{"formula": "Nb₃Ga₂C", "sg": "P4₁32", "xc": "PBEsol+DMFT", "largest screened d-shell local moment in the paramagnetic phase [Bohr magnetons]": 0.058, "largest instantaneous d-shell magnetic moment [Bohr magnetons]": 1.689, "quasiparticle mass enhancement factor m*/mb": 1.084}
{"formula": "ScRuAl5", "sg": "P4/mmm", "case": "Pt substituting for Ru, 1 in 4", "xc": "PBEsol", "remark": "doubtful", "substitution energy E_sub [eV]": -1.03}
{"formula": "In₂Ga₂AlAs₅", "sg": "I-4m2", "case": "lead on the indium site (Pb_In), substituted fraction x = 1/6", "xc": "PBEsol+D3", "remark": "doubtful: it includes the strain energy of another functional's geometry", "substitution energy E_sub [eV]": 1.34}
{"formula": "Pt2NiCu5", "sg": "Pmmm", "case": "neutral Cu-on-Pt antisite, 32-atom cell", "xc": "r2SCAN", "mean outward relaxation of the nearest neighbours around the defect [Å]": -0.036, "maximum displacement of a host atom from its unrelaxed position [Å]": 0.041}